[r2SCAN] monoclinic Al3NiZr (P2_1/m, #11): g(EF) = 0.44 per eV per atom
[r2SCAN+rVV10] orthorhombic Sn3Sb2Te (Fddd, #70): g(EF) = 0.46 per eV per atom
[r2SCAN] monoclinic GaBaN (Cm, #8): g(EF) = 0.34 per eV per atom
[r2SCAN+rVV10] monoclinic AgBa6Te2I3 (C2/m, #12): g(EF) = 0.32 per eV per atom
[r2SCAN] hexagonal SnRh2Mg4Si (P-6m2, #187): g(EF) = 0.25 per eV per atom
[r2SCAN] tetragonal In4AgPt3Sr2 (P-4m2, #115): g(EF) = 0.47 per eV per atom
[r2SCAN] SrPd8Ga4 (I4/mmm): g(EF) = 0.32 per eV per atom
[r2SCAN] monoclinic Co3ZrSi2 (C2/m, #12): g(EF) = 0.38 per eV per atom
[r2SCAN] tetragonal Zn2CuPt (I4/mmm, #139): g(EF) = 0.29 per eV per atom
[r2SCAN] orthorhombic SnPt3Ni (Pnma, #62): g(EF) = 0.60 per eV per atom
[r2SCAN+rVV10] monoclinic PuThBr5 (P2_1/m, #11): g(EF) = 0.51 per eV per atom
[r2SCAN+rVV10] In5Te3 (Cmcm): g(EF) = 0.32 per eV per atom
[r2SCAN] rhombohedral Pt2RhRu (R3m, #160): g(EF) = 1.15 per eV per atom
[r2SCAN] orthorhombic Pd5Ni4 (Immm, #71): g(EF) = 0.96 per eV per atom
[r2SCAN+U] rhombohedral RhNi3Rb2F12 (R-3m, #166): g(EF) = 0.45 per eV per atom
[r2SCAN] hexagonal InYCa (P6_3/mmc, #194): g(EF) = 0.15 per eV per atom
[r2SCAN] tetragonal ZnRh9Cr2 (P4/mmm, #123): g(EF) = 1.09 per eV per atom
[r2SCAN] CoRuGaAl (F-43m): g(EF) = 0.27 per eV per atom
[r2SCAN+rVV10] orthorhombic KCs2Te3 (Cmcm, #63): g(EF) = 0.31 per eV per atom
[r2SCAN] SrPt4B4 (I4/m): g(EF) = 0.21 per eV per atom
[r2SCAN] monoclinic Sn4La3Sr2 (P2_1/c, #14): g(EF) = 0.34 per eV per atom
[r2SCAN] monoclinic NiCeSb2 (P2_1/m, #11): g(EF) = 0.74 per eV per atom
[r2SCAN] rhombohedral Ti3ZrSe6 (R-3, #148): g(EF) = 0.43 per eV per atom
[r2SCAN] tetragonal GaTiSb (P4/nmm, #129): g(EF) = 0.71 per eV per atom